1. Dion–Jacobson layered perovskite RbCa2Ta3O10: r2SCAN (remark: has imaginary modes) optical dielectric constant 3.84, refractive index n 1.96, birefringence δ 0.098, optical reflectivity at photon energies below Eg 0.105, high-frequency polarizability α∞ 26.7 Å³ per formula unit, maximum polar-mode LO frequency ωLO 930 cm⁻¹
2. Ge7Si25 [P1]: r2SCAN with spin–orbit coupling (remark: The undoped crystal's own electrons and holes change the coefficient by 10 μV/K or more up to 10¹⁹ per cm³ at 900 K, and the second set's often at heavier doping and lower temperature too. Those values hang on the gap, and on giving electrons and holes the same relaxation time. r2SCAN usually makes a gap too narrow. HSE06 gives these bands a gap of 1.04 eV) Seebeck coefficient along the most conductive principal axis at 600 K without doping -71 μV/K, Seebeck coefficient along the most conductive principal axis at 900 K without doping -16 μV/K, S (undoped, second-best conducting axis, 600 K) -63 μV/K, S (undoped, second-best conducting axis, 900 K) -11 μV/K, 600 K undoped thermopower along the axis of third-highest σ -14 μV/K, 900 K undoped thermopower along the axis of third-highest σ 4 μV/K